DFT results

| Compound | Case | Theory | Remark | s-channel spin population in the atom's projector augmented-wave sphere [electrons] | p-projected spin density integrated over the atomic PAW sphere [electrons] | d-projected spin population within the atomic PAW sphere [electrons] |
|---|---|---|---|---|---|---|
| a-InGaZnO4 (low density, 5.24 g/cc) | In atom (neighbours O at 2.07, 2.10, 2.14 and 2.14 Å; nearest metal In at 3.15 Å; 4.55 Å from the defect) at an O vacancy (charge +1; the missing O was bonded to 2 Ga and 1 Zn; nearest metals Zn at 1.8 Å, Ga at 1.8 Å, Ga at 2.8 Å, Ga at 3.7 Å and In at 3.9 Å) | LAK on r2SCAN geometries | a learned potential made the glass; this form is never the stable one in HSE06 | 0.004 | 0.002 | 0.000 |